| Compound | Space group | System | Method | Result |
|---|---|---|---|---|
| Zn₃Be₂S₄Se | R3m | +2.4% uniaxial deformation along [11-20] | GGA-PBEsol | harmonic mean of the directional hole effective masses 0.484 m_0; energy relative to the unstrained structure 3.146 meV/atom; uniaxial tensile stress (negative in compression) 2.434 GPa |
| Ga2AlBN4 | Cm | - | r2SCAN+rVV10 | harmonic mean of the directional hole effective masses 0.611 m_0 |